Calculated properties

* Si4C3Ge (space group Pmn21): HSE06 calculated band gap 0.0 eV
* Cs2SrMnBr6 (space group P-3m1), (10-10) surface, slab thickness = 20.0 Å: HSE06 calculated band gap 4.6 eV